Relaxed structures from a DFT study of Ta on Hf's site next to a vacancy of O in HfZrO4 (Pc)

They can include metastable forms and reference structures, such as a clean host or a free molecule. Learned potentials proposed many of the starting structures, and made any amorphous part.

A periodic cell (Hf23O95TaZr24, charge +3), relaxed in HSE06:
143
Lattice="-5.2703 -10.0914 5.0721 -5.2277 5.0457 -10.1443 5.2845 -5.0457 -10.1443" pbc="T T T"
Zr -0.112 -1.163 -17.776
O -1.369 0.086 -16.451
O -0.704 -2.412 -15.972
Hf -2.455 -1.169 -15.177
Ta 0.318 -3.734 -15.081
Hf -2.601 -6.434 -15.01
O -1.131 -4.873 -14.315
O -3.809 -5.162 -13.905
O -3.785 -0.181 -13.925
O -1.168 0.172 -13.933
O -4.388 -7.79 -13.555
O 0.757 -2.86 -13.399
O -4.523 -2.811 -13.445
O -1.845 -2.193 -13.431
O -1.856 -7.216 -13.306
Zr -5.402 -6.225 -12.671
Zr -0.079 -6.2 -12.707
Zr -2.789 -3.791 -12.652
Zr -2.767 -8.949 -12.641
Zr 2.587 -3.853 -12.633
Zr -0.128 -1.117 -12.626
Zr -2.763 1.196 -12.641
O -1.358 -4.844 -11.532
O -4.017 -10.296 -11.39
O -1.373 -9.893 -11.393
O -4.011 -5.24 -11.4
O 1.271 -5.219 -11.42
O 3.897 -4.872 -11.381
O -4.024 -0.177 -11.358
O -1.371 0.186 -11.388
O -3.328 -7.914 -10.872
O -5.964 -7.287 -10.906
O -0.662 -7.2 -10.889
O -3.341 -2.842 -10.897
O 1.954 -2.842 -10.87
O -5.966 -2.212 -10.86
O -0.697 -2.183 -10.873
O -3.341 2.175 -10.834
Hf 0.179 -8.911 -10.174
Hf -2.412 -6.217 -10.19
Hf -5.076 -3.914 -10.161
Hf 0.222 -3.849 -10.15
Hf -2.387 -11.229 -10.104
Hf -5.057 -8.921 -10.11
Hf 2.821 -6.221 -10.142
Hf -2.432 -1.166 -10.118
Hf -5.071 1.172 -10.066
O -3.8 -10.277 -8.852
O -1.167 -9.906 -8.869
O -3.795 -5.252 -8.886
O 1.444 -5.222 -8.872
O -6.422 -4.901 -8.879
O -1.188 -4.852 -8.927
O 4.079 -4.835 -8.855
O -1.189 0.196 -8.85
O -3.805 -0.204 -8.815
O -6.454 0.197 -8.603
O 0.721 -7.891 -8.359
O -1.891 -7.219 -8.37
O -4.514 -2.908 -8.405
O -7.127 -2.228 -8.358
O -1.902 -2.196 -8.359
O -1.868 -12.266 -8.332
O -4.529 -7.925 -8.327
O -7.154 -7.235 -8.329
O 3.355 -7.194 -8.346
O 0.731 -2.864 -8.339
O -4.516 2.215 -8.335
Zr 2.374 -8.812 -7.662
Zr -0.101 -11.276 -7.593
Zr -2.747 -8.886 -7.59
Zr -5.377 -6.236 -7.585
Zr -0.169 -6.188 -7.608
Zr -8.016 -3.913 -7.631
Zr -2.764 -3.884 -7.636
Zr 2.486 -3.866 -7.588
Zr -5.352 -1.323 -7.599
Zr -0.162 -1.193 -7.594
Zr -2.797 1.205 -7.58
O -3.997 -10.258 -6.312
O 1.402 -10.301 -6.32
O -1.333 -9.897 -6.328
O -9.265 -5.274 -6.328
O -4.023 -5.176 -6.326
O 1.221 -5.24 -6.317
O -1.409 -4.851 -6.328
O -6.636 -4.842 -6.325
O -4.396 0.056 -6.32
O -1.526 0.129 -6.3
O -3.48 -2.694 -5.934
O -0.686 -12.28 -5.813
O -3.341 -7.876 -5.804
O 1.934 -7.909 -5.827
O -5.974 -7.227 -5.777
O -0.707 -7.23 -5.806
O -8.613 -2.943 -5.845
O 1.91 -2.87 -5.795
O -0.733 -2.222 -5.778
O -6.104 -2.07 -5.806
O -3.331 2.2 -5.698
Hf 0.176 -13.989 -5.088
Hf -2.422 -11.249 -5.058
Hf 0.196 -8.904 -5.068
Hf -7.701 -6.225 -5.063
Hf -5.09 -3.843 -5.08
Hf -5.065 -8.908 -5.045
Hf -2.443 -6.223 -5.047
Hf 0.189 -3.887 -5.048
Hf -2.414 -1.242 -4.992
O -3.819 -10.27 -3.793
O -1.188 -9.899 -3.798
O -9.109 -5.214 -3.79
O -3.843 -5.181 -3.824
O -1.198 -4.86 -3.755
O -6.472 -4.835 -3.797
O -3.782 -0.112 -3.818
O -1.161 0.161 -3.768
O -1.895 -12.285 -3.278
O -4.548 -7.897 -3.272
O 0.719 -2.877 -3.263
O -4.511 -2.812 -3.32
O -7.201 -7.21 -3.242
O -1.937 -7.212 -3.249
O -1.909 -2.203 -3.245
Zr -2.796 -8.906 -2.519
Zr -5.416 -6.23 -2.54
Zr -0.168 -6.225 -2.48
Zr -2.781 -3.896 -2.489
Zr -0.125 -1.215 -2.506
O -4.092 -10.265 -1.252
O -1.432 -9.935 -1.256
O -4.055 -5.226 -1.274
O -1.429 -4.865 -1.141
O -3.367 -7.9 -0.719
O -5.998 -7.252 -0.744
O -3.358 -2.855 -0.718
O -0.727 -2.204 -0.697
Hf -2.465 -11.293 0.013
Hf -5.105 -8.916 0.018
Hf -2.477 -6.267 0.05
O -3.831 -10.292 1.264
O -3.86 -5.207 1.254
O -4.535 -7.906 1.785

A periodic cell (Hf23O95TaZr24, charge +1), relaxed in HSE06:
143
Lattice="-5.2703 -10.0914 5.0721 -5.2277 5.0457 -10.1443 5.2845 -5.0457 -10.1443" pbc="T T T"
Zr -0.104 -1.16 -17.779
O -1.362 0.139 -16.476
O -1.3 -4.817 -16.448
O -0.645 -2.257 -15.916
Ta 0.177 -3.876 -15.27
Hf -2.412 -6.217 -15.215
Hf -2.427 -1.174 -15.194
O -1.118 -4.834 -13.991
O -3.774 -5.213 -13.947
O -3.784 -0.186 -13.929
O -1.156 0.167 -13.946
O 0.721 -2.896 -13.468
O -4.518 -7.91 -13.408
O -1.897 -7.202 -13.412
O -4.526 -2.862 -13.41
O -1.897 -2.173 -13.402
Zr -2.751 -8.903 -12.671
Zr -5.386 -6.23 -12.672
Zr -0.126 -6.234 -12.699
Zr 2.499 -3.868 -12.717
Zr -2.758 -3.847 -12.662
Zr -0.118 -1.202 -12.675
Zr -2.744 1.185 -12.654
O 1.255 -5.235 -11.461
O -4.005 -10.31 -11.398
O -1.385 -9.918 -11.4
O -4.015 -5.233 -11.402
O -1.38 -4.868 -11.426
O 3.874 -4.857 -11.412
O -1.379 0.176 -11.397
O -4.012 -0.188 -11.349
O -3.321 -7.916 -10.869
O -5.955 -7.253 -10.873
O -0.692 -7.241 -10.894
O -3.327 -2.854 -10.867
O 1.925 -2.85 -10.915
O -5.963 -2.202 -10.862
O -0.704 -2.198 -10.874
O -3.32 2.192 -10.859
Hf -2.426 -6.226 -10.153
Hf 2.83 -6.216 -10.154
Hf 0.206 -3.876 -10.159
Hf -2.431 -11.27 -10.135
Hf -5.055 -8.926 -10.136
Hf 0.195 -8.915 -10.141
Hf -5.06 -3.876 -10.135
Hf -2.424 -1.176 -10.12
Hf -5.059 1.188 -10.117
O -3.803 -10.281 -8.872
O -1.183 -9.931 -8.886
O -3.806 -5.238 -8.879
O 1.45 -5.225 -8.899
O -6.436 -4.872 -8.872
O -1.178 -4.874 -8.893
O 4.076 -4.857 -8.885
O -6.432 0.187 -8.858
O -1.177 0.182 -8.869
O -3.801 -0.209 -8.751
O -1.898 -7.235 -8.353
O 0.73 -2.869 -8.358
O -1.889 -2.2 -8.354
O -4.527 2.206 -8.352
O -1.9 -12.282 -8.349
O -4.536 -7.918 -8.34
O 0.726 -7.914 -8.335
O -7.158 -7.23 -8.332
O 3.355 -7.213 -8.331
O -4.541 -2.873 -8.348
O -7.16 -2.154 -8.304
Zr -0.132 -11.27 -7.598
Zr -2.769 -8.908 -7.6
Zr 2.486 -8.894 -7.611
Zr -5.389 -6.232 -7.596
Zr -0.146 -6.227 -7.605
Zr -8.013 -3.86 -7.603
Zr -2.774 -3.869 -7.623
Zr 2.489 -3.865 -7.604
Zr -5.378 -1.167 -7.583
Zr -0.148 -1.195 -7.606
Zr -2.781 1.209 -7.562
O -4.024 -10.277 -6.33
O 1.26 -10.274 -6.334
O -1.388 -9.907 -6.336
O -9.271 -5.22 -6.325
O -4.019 -5.209 -6.329
O 1.234 -5.239 -6.33
O -1.403 -4.859 -6.331
O -6.644 -4.848 -6.327
O -1.499 0.115 -6.325
O -3.38 -2.773 -5.868
O -0.702 -12.271 -5.797
O -3.339 -7.896 -5.803
O 1.937 -7.902 -5.794
O -5.965 -7.23 -5.787
O -0.704 -7.236 -5.796
O 1.926 -2.867 -5.799
O -8.583 -2.848 -5.792
O -5.944 -2.154 -5.774
O -0.689 -2.219 -5.787
O -3.389 2.11 -5.732
Hf 0.186 -13.948 -5.072
Hf -2.446 -11.269 -5.073
Hf -5.072 -8.922 -5.066
Hf 0.191 -8.916 -5.065
Hf -7.696 -6.215 -5.065
Hf -2.438 -6.225 -5.064
Hf -5.072 -3.865 -5.074
Hf 0.196 -3.89 -5.058
Hf -2.393 -1.24 -5.014
O -3.847 -0.158 -3.951
O -3.819 -10.272 -3.801
O -1.188 -9.914 -3.805
O -9.083 -5.213 -3.802
O -3.822 -5.217 -3.808
O -1.189 -4.871 -3.791
O -6.449 -4.848 -3.803
O -1.18 0.166 -3.794
O -1.922 -12.279 -3.277
O -4.554 -7.91 -3.267
O -7.199 -7.196 -3.252
O -1.925 -7.223 -3.257
O -4.525 -2.854 -3.283
O 0.714 -2.873 -3.258
O -1.91 -2.187 -3.234
Zr -2.789 -8.908 -2.524
Zr -5.418 -6.229 -2.537
Zr -0.156 -6.235 -2.506
Zr -2.783 -3.887 -2.51
Zr -0.126 -1.183 -2.511
O -4.077 -10.268 -1.253
O -1.429 -9.922 -1.256
O -4.049 -5.235 -1.257
O -1.414 -4.866 -1.24
O -6.029 -7.283 -0.755
O -3.362 -7.899 -0.709
O -3.348 -2.861 -0.716
O -0.714 -2.189 -0.709
Hf -2.461 -11.278 0.01
Hf -5.088 -8.914 0.018
Hf -2.456 -6.227 0.022
O -3.829 -10.273 1.275
O -3.837 -5.219 1.269
O -4.559 -7.91 1.801

A periodic cell (Hf23O95TaZr24, net moment 1 μB), relaxed in HSE06:
143
Lattice="-5.2703 -10.0914 5.0721 -5.2277 5.0457 -10.1443 5.2845 -5.0457 -10.1443" pbc="T T T"
Zr -0.119 -1.182 -17.754
O -1.335 -4.855 -16.466
O -1.361 0.168 -16.472
O -0.685 -2.251 -15.963
Ta 0.246 -3.93 -15.301
Hf -2.411 -6.217 -15.214
Hf -2.396 -1.194 -15.208
O -1.143 -4.852 -13.994
O -3.787 -5.22 -13.947
O -3.783 -0.189 -13.94
O -1.148 0.163 -13.947
O 0.746 -2.871 -13.46
O -4.523 -7.907 -13.402
O -1.9 -7.211 -13.405
O -4.524 -2.866 -13.409
O -1.894 -2.175 -13.402
Zr -2.751 -8.906 -12.67
Zr -5.384 -6.226 -12.67
Zr -0.131 -6.221 -12.705
Zr -2.75 -3.857 -12.676
Zr 2.495 -3.854 -12.71
Zr -0.11 -1.212 -12.68
Zr -2.744 1.175 -12.669
O -4.003 -10.309 -11.394
O -1.383 -9.912 -11.396
O -4.01 -5.231 -11.401
O 1.252 -5.232 -11.448
O -1.379 -4.864 -11.424
O 3.875 -4.853 -11.41
O -4.01 -0.19 -11.363
O -1.381 0.18 -11.4
O -3.321 -7.913 -10.863
O -5.949 -7.243 -10.866
O -0.692 -7.235 -10.887
O -3.319 -2.856 -10.867
O 1.928 -2.85 -10.897
O -5.956 -2.199 -10.868
O -0.699 -2.195 -10.871
O -3.317 2.19 -10.884
Hf -2.425 -6.224 -10.152
Hf 2.829 -6.213 -10.159
Hf 0.204 -3.875 -10.155
Hf -2.425 -11.264 -10.128
Hf -5.054 -8.924 -10.137
Hf 0.199 -8.91 -10.141
Hf -5.053 -3.867 -10.129
Hf -2.423 -1.173 -10.124
Hf -5.058 1.192 -10.134
O -3.794 -10.268 -8.871
O -1.175 -9.922 -8.881
O -3.805 -5.236 -8.877
O 1.449 -5.224 -8.898
O -6.432 -4.871 -8.869
O -1.178 -4.873 -8.892
O 4.074 -4.864 -8.88
O -6.423 0.195 -8.866
O -1.176 0.173 -8.875
O -3.806 -0.208 -8.772
O 3.344 -7.219 -8.353
O 0.726 -2.869 -8.352
O -1.892 -2.197 -8.351
O -4.512 2.25 -8.419
O -1.891 -12.265 -8.333
O -4.538 -7.916 -8.334
O 0.721 -7.912 -8.334
O -7.157 -7.234 -8.34
O -1.904 -7.229 -8.348
O -4.536 -2.867 -8.343
O -7.157 -2.157 -8.312
Zr -0.127 -11.269 -7.596
Zr -2.768 -8.905 -7.596
Zr 2.501 -8.898 -7.603
Zr -5.396 -6.233 -7.593
Zr -0.142 -6.228 -7.606
Zr -8.01 -3.853 -7.597
Zr -2.778 -3.865 -7.619
Zr 2.489 -3.865 -7.606
Zr -0.15 -1.19 -7.605
Zr -5.361 -1.137 -7.563
Zr -2.816 1.202 -7.547
O -4.022 -10.278 -6.329
O 1.249 -10.274 -6.33
O -1.39 -9.904 -6.332
O -9.281 -5.227 -6.326
O -4.023 -5.218 -6.328
O 1.237 -5.237 -6.337
O -6.656 -4.865 -6.323
O -1.402 -4.86 -6.333
O -1.473 0.131 -6.332
O -3.372 -2.799 -5.851
O -0.702 -12.27 -5.79
O -3.339 -7.897 -5.797
O 1.92 -7.906 -5.793
O -5.965 -7.234 -5.782
O -0.708 -7.235 -5.797
O -8.592 -2.853 -5.795
O 1.925 -2.86 -5.802
O -5.963 -2.187 -5.778
O -0.696 -2.212 -5.792
O -3.347 2.117 -5.724
Hf 0.185 -13.956 -5.068
Hf -2.443 -11.267 -5.071
Hf -5.077 -8.926 -5.065
Hf 0.187 -8.916 -5.067
Hf -7.708 -6.227 -5.052
Hf -2.44 -6.221 -5.066
Hf -5.077 -3.869 -5.07
Hf 0.197 -3.886 -5.066
Hf -2.419 -1.216 -5.039
O -3.829 -0.155 -3.903
O -3.818 -10.271 -3.8
O -1.193 -9.911 -3.802
O -9.076 -5.195 -3.803
O -3.818 -5.219 -3.804
O -6.446 -4.852 -3.799
O -1.188 -4.869 -3.798
O -1.183 0.176 -3.8
O -1.924 -12.274 -3.27
O -4.554 -7.913 -3.263
O -1.922 -7.223 -3.261
O -4.534 -2.853 -3.281
O 0.712 -2.871 -3.269
O -7.197 -7.193 -3.24
O -1.921 -2.179 -3.245
Zr -2.787 -8.906 -2.525
Zr -5.419 -6.232 -2.532
Zr -0.152 -6.232 -2.517
Zr -2.784 -3.876 -2.515
Zr -0.137 -1.181 -2.524
O -4.067 -10.267 -1.255
O -1.424 -9.916 -1.254
O -4.047 -5.231 -1.254
O -1.413 -4.868 -1.25
O -3.354 -7.897 -0.712
O -6.007 -7.264 -0.735
O -3.351 -2.857 -0.721
O -0.726 -2.195 -0.737
Hf -2.457 -11.273 0.01
Hf -5.085 -8.914 0.015
Hf -2.448 -6.224 0.024
O -3.826 -10.268 1.273
O -3.828 -5.215 1.272
O -4.557 -7.908 1.802

A periodic cell (Hf23O95TaZr24, charge +3), relaxed in DD-r2SCAN (20.5% exact exchange):
143
Lattice="-5.2573 -10.0683 5.0593 -5.2122 5.0342 -10.1186 5.2723 -5.0342 -10.1186" pbc="T T T"
Zr -0.103 -1.158 -17.735
O -1.349 0.092 -16.41
O -0.696 -2.405 -15.931
Hf -2.441 -1.162 -15.142
Hf -2.58 -6.409 -14.985
Ta 0.326 -3.724 -15.044
O -1.134 -4.846 -14.282
O -3.802 -5.16 -13.878
O -3.776 -0.188 -13.894
O -1.166 0.18 -13.902
O -4.389 -7.792 -13.5
O 0.755 -2.861 -13.358
O -4.512 -2.816 -13.402
O -1.839 -2.178 -13.394
O -1.858 -7.181 -13.265
Zr -0.071 -6.186 -12.676
Zr -2.753 -8.925 -12.613
Zr -5.381 -6.21 -12.642
Zr -2.77 -3.789 -12.63
Zr 2.588 -3.843 -12.603
Zr -0.119 -1.111 -12.596
Zr -2.748 1.193 -12.611
O -1.338 -4.826 -11.503
O -3.992 -10.276 -11.363
O -1.354 -9.865 -11.367
O -3.984 -5.231 -11.377
O 1.282 -5.208 -11.392
O 3.9 -4.857 -11.355
O -1.353 0.191 -11.36
O -3.999 -0.178 -11.331
O -5.94 -7.264 -10.867
O -0.651 -7.18 -10.852
O -3.32 -2.839 -10.864
O -3.308 -7.901 -10.83
O 1.958 -2.838 -10.833
O -5.939 -2.201 -10.821
O -0.683 -2.171 -10.836
O -3.321 2.168 -10.796
Hf -2.401 -6.201 -10.167
Hf -2.374 -11.196 -10.082
Hf -5.038 -8.901 -10.087
Hf 0.187 -8.89 -10.148
Hf 2.819 -6.202 -10.118
Hf -5.054 -3.906 -10.141
Hf 0.226 -3.842 -10.128
Hf -2.42 -1.162 -10.097
Hf -5.051 1.17 -10.043
O -1.164 -9.874 -8.852
O -3.787 -5.247 -8.87
O 1.439 -5.215 -8.855
O -6.407 -4.88 -8.863
O -1.186 -4.835 -8.91
O -3.791 -10.26 -8.835
O 4.067 -4.817 -8.838
O -3.793 -0.209 -8.796
O -1.188 0.205 -8.832
O -6.43 0.204 -8.585
O -4.503 -2.912 -8.381
O -1.866 -12.223 -8.303
O -4.52 -7.918 -8.298
O 0.718 -7.882 -8.329
O -7.138 -7.205 -8.3
O -1.888 -7.19 -8.341
O 3.345 -7.167 -8.319
O 0.726 -2.868 -8.31
O -7.11 -2.21 -8.325
O -1.897 -2.181 -8.333
O -4.503 2.202 -8.308
Zr -0.094 -11.247 -7.576
Zr -2.733 -8.866 -7.573
Zr 2.381 -8.792 -7.64
Zr -5.356 -6.219 -7.57
Zr -0.16 -6.172 -7.592
Zr -7.989 -3.904 -7.615
Zr -2.748 -3.876 -7.621
Zr 2.486 -3.856 -7.57
Zr -5.326 -1.319 -7.582
Zr -0.154 -1.188 -7.578
Zr -2.779 1.205 -7.565
O 1.415 -10.281 -6.306
O -3.973 -10.235 -6.298
O -1.316 -9.869 -6.315
O -9.228 -5.263 -6.315
O -3.997 -5.166 -6.312
O 1.231 -5.23 -6.303
O -6.604 -4.825 -6.313
O -1.392 -4.833 -6.313
O -4.365 0.053 -6.299
O -1.506 0.136 -6.285
O -3.465 -2.686 -5.917
O -0.674 -12.246 -5.786
O -3.323 -7.86 -5.778
O 1.934 -7.892 -5.801
O -5.948 -7.204 -5.752
O -0.698 -7.208 -5.78
O -8.579 -2.941 -5.816
O 1.912 -2.865 -5.77
O -0.725 -2.21 -5.753
O -6.075 -2.06 -5.78
O -3.314 2.197 -5.675
Hf 0.18 -13.958 -5.075
Hf 0.199 -8.883 -5.056
Hf -7.675 -6.206 -5.053
Hf -5.071 -3.835 -5.07
Hf -2.412 -11.22 -5.048
Hf -5.047 -8.887 -5.034
Hf -2.432 -6.204 -5.037
Hf 0.192 -3.878 -5.038
Hf -2.407 -1.23 -4.986
O -3.813 -10.253 -3.788
O -1.189 -9.867 -3.794
O -9.084 -5.208 -3.787
O -3.834 -5.174 -3.818
O -6.456 -4.812 -3.794
O -1.197 -4.84 -3.751
O -3.776 -0.117 -3.811
O -1.162 0.171 -3.764
O -1.897 -12.244 -3.262
O -4.538 -7.888 -3.255
O -4.502 -2.816 -3.304
O -7.182 -7.18 -3.228
O -1.935 -7.182 -3.232
O 0.713 -2.88 -3.247
O -1.91 -2.184 -3.234
Zr -2.782 -8.885 -2.516
Zr -5.394 -6.21 -2.536
Zr -0.16 -6.208 -2.476
Zr -2.766 -3.885 -2.484
Zr -0.12 -1.209 -2.505
O -4.067 -10.244 -1.251
O -1.415 -9.907 -1.255
O -4.031 -5.217 -1.27
O -1.413 -4.849 -1.139
O -3.349 -7.885 -0.706
O -5.975 -7.23 -0.733
O -3.342 -2.849 -0.707
O -0.718 -2.195 -0.688
Hf -2.455 -11.262 0.01
Hf -5.087 -8.897 0.014
Hf -2.465 -6.248 0.049
O -3.848 -5.199 1.249
O -3.826 -10.274 1.256
O -4.528 -7.897 1.789

A periodic cell (Hf23O95TaZr24, charge +1), relaxed in DD-r2SCAN (20.5% exact exchange):
143
Lattice="-5.2573 -10.0683 5.0593 -5.2122 5.0342 -10.1186 5.2723 -5.0342 -10.1186" pbc="T T T"
Zr -0.101 -1.154 -17.733
O -1.291 -4.802 -16.406
O -1.348 0.147 -16.432
O -0.639 -2.245 -15.866
Hf -2.407 -6.199 -15.175
Ta 0.179 -3.868 -15.232
Hf -2.417 -1.168 -15.156
O -1.124 -4.814 -13.956
O -3.771 -5.207 -13.914
O -3.779 -0.192 -13.896
O -1.158 0.177 -13.912
O -4.512 -7.9 -13.363
O -1.898 -7.173 -13.366
O -4.519 -2.864 -13.364
O 0.717 -2.897 -13.421
O -1.895 -2.157 -13.359
Zr -0.122 -6.215 -12.668
Zr 2.496 -3.857 -12.684
Zr -2.74 -8.882 -12.639
Zr -5.368 -6.211 -12.64
Zr -2.747 -3.838 -12.631
Zr -0.114 -1.196 -12.642
Zr -2.733 1.182 -12.622
O -3.985 -10.286 -11.369
O -1.371 -9.89 -11.37
O -3.994 -5.222 -11.373
O 1.262 -5.225 -11.431
O -1.365 -4.851 -11.396
O 3.874 -4.84 -11.38
O -1.365 0.182 -11.366
O -3.991 -0.188 -11.32
O -0.685 -7.218 -10.853
O 1.925 -2.845 -10.873
O -3.307 -7.9 -10.827
O -5.934 -7.23 -10.831
O -3.313 -2.849 -10.826
O -5.943 -2.19 -10.821
O -0.696 -2.187 -10.832
O -3.306 2.186 -10.819
Hf -2.424 -11.239 -10.11
Hf -5.041 -8.905 -10.11
Hf 0.195 -8.894 -10.115
Hf -2.418 -6.207 -10.127
Hf 2.823 -6.198 -10.128
Hf -5.045 -3.867 -10.109
Hf 0.206 -3.867 -10.133
Hf -2.416 -1.169 -10.093
Hf -5.043 1.185 -10.091
O -3.799 -10.262 -8.852
O -1.186 -9.898 -8.865
O -3.802 -5.231 -8.859
O 1.439 -5.219 -8.878
O -6.425 -4.85 -8.852
O -1.181 -4.853 -8.872
O 4.059 -4.837 -8.864
O -6.418 0.195 -8.836
O -1.18 0.192 -8.846
O -3.794 -0.21 -8.732
O -1.901 -12.24 -8.317
O -4.53 -7.909 -8.308
O 0.716 -7.905 -8.303
O -7.146 -7.2 -8.3
O -1.9 -7.204 -8.32
O 3.339 -7.184 -8.3
O -4.535 -2.873 -8.317
O 0.722 -2.871 -8.325
O -1.889 -2.182 -8.322
O -7.148 -2.135 -8.271
O -4.521 2.194 -8.321
Zr -0.129 -11.24 -7.578
Zr -2.76 -8.887 -7.581
Zr 2.482 -8.874 -7.591
Zr -5.372 -6.214 -7.577
Zr -0.143 -6.209 -7.587
Zr -7.99 -3.85 -7.584
Zr -2.764 -3.859 -7.605
Zr 2.485 -3.855 -7.584
Zr -5.361 -1.161 -7.559
Zr -0.144 -1.189 -7.586
Zr -2.77 1.209 -7.543
O -4.004 -10.254 -6.313
O 1.264 -10.251 -6.317
O -1.376 -9.877 -6.318
O -9.237 -5.21 -6.308
O -3.999 -5.198 -6.311
O 1.24 -5.229 -6.313
O -6.617 -4.831 -6.31
O -1.39 -4.84 -6.314
O -1.485 0.121 -6.305
O -0.697 -12.236 -5.769
O -3.326 -7.879 -5.774
O 1.935 -7.886 -5.765
O -5.945 -7.207 -5.759
O -0.698 -7.212 -5.768
O 1.925 -2.862 -5.771
O -8.557 -2.844 -5.764
O -3.37 -2.764 -5.844
O -0.682 -2.207 -5.758
O -5.927 -2.144 -5.744
O -3.376 2.107 -5.706
Hf 0.185 -13.916 -5.059
Hf -2.439 -11.238 -5.06
Hf -5.058 -8.9 -5.052
Hf 0.189 -8.895 -5.052
Hf -7.676 -6.195 -5.052
Hf -2.432 -6.206 -5.051
Hf -5.058 -3.856 -5.06
Hf 0.197 -3.882 -5.045
Hf -2.384 -1.233 -4.999
O -3.845 -0.164 -3.944
O -3.816 -10.253 -3.793
O -1.193 -9.881 -3.798
O -9.065 -5.205 -3.795
O -3.818 -5.209 -3.8
O -6.438 -4.827 -3.796
O -1.193 -4.849 -3.784
O -1.184 0.175 -3.785
O -1.924 -12.237 -3.257
O -4.52 -2.856 -3.264
O -4.548 -7.9 -3.248
O -7.187 -7.166 -3.234
O -1.927 -7.193 -3.238
O 0.705 -2.876 -3.238
O -1.913 -2.168 -3.215
Zr -2.779 -8.886 -2.518
Zr -5.401 -6.211 -2.53
Zr -0.154 -6.216 -2.5
Zr -2.774 -3.878 -2.502
Zr -0.124 -1.178 -2.504
O -1.416 -9.893 -1.252
O -4.03 -5.225 -1.252
O -4.057 -10.245 -1.249
O -1.401 -4.849 -1.235
O -3.35 -7.883 -0.693
O -6.011 -7.262 -0.742
O -3.336 -2.856 -0.7
O -0.709 -2.178 -0.694
Hf -2.454 -11.247 0.01
Hf -5.076 -8.895 0.018
Hf -2.449 -6.208 0.023
O -3.827 -10.255 1.27
O -3.834 -5.212 1.264
O -4.555 -7.9 1.807
